Calculated properties

At the ωB97X-D3(BJ) level, gaseous Sr(C5Me5)⁺ (singlet, cation of: (pentamethylcyclopentadienyl)strontium) shows a Hirshfeld partial charge on strontium of 1.07 e and a Hirshfeld charge on the pentamethylcyclopentadienyl ligand of -0.07 e. At the ωB97X-D3(BJ) level, gaseous SrF2⁻ (doublet, anion of: strontium difluoride) shows a Hirshfeld partial charge on strontium of 0.09 e, a charge on each fluorine atom by Hirshfeld partitioning of -0.54 e, a Hirshfeld atomic spin population of strontium of 0.99 and an unpaired spin population on each fluorine from Hirshfeld analysis of 0.01.